Compound  Symmetry  Case  Theory  Remark  Result
InAl$_2$Sn  Fm$\bar{3}$m  with the lattice vectors of InGa$_2$Sn  LAK  doubtful  density of states within about 0.2 eV of the Fermi level 0.441 states/eV per atom; mean Fermi velocity 12.51 10⁵ m/s
indium (In)  Cmcm  -  SG4  -  density of states within about 0.2 eV of the Fermi level 0.467 states/eV per atom